[r²SCAN] ZnInGaO4 (R3m), S on O's site, ordered model, (1 Ga + 3 Zn)-coordinated O site, neutral: S–Zn distance to the 3 nearest Zn neighbors = 2.24 Å, S–Zn bond-stretching force constant (3 nearest Zn neighbours) = 6.7 eV/Å², minimum sulfur–gallium separation r_min = 2.29 Å, spring constant for stretching between sulfur and the closest gallium atom = 6.7 eV/Å²